Simulation summary

Crystal, System, Theory, Average length of the bonds undergoing the stretching vibration [Å]
OH-terminated α-cristobalite SiO2(101) with 4.9 single Si-OH groups per nm², "band of the antisymmetric Si-O stretch of O bonded to two Si (one mode per cell) at the reacting site before the step O-SiMe3* + GaMe3 → O-GaMe2* + SiMe4 (earlier: SiMe3(NMe2) binds at O-H and loses NMe2 as HNMe2), simulation cell of 1.6 nm²", PBEsol, 1.637